crystal, space group, system, theory, computed E_g^dir [eV]
Ag2ScF5, Immm, at 6 GPa, hybrid DFT (HSE06), 3.494
rhombohedral ordered PbS0.2Se0.8, R3m, -, optB86b-vdW, 1.331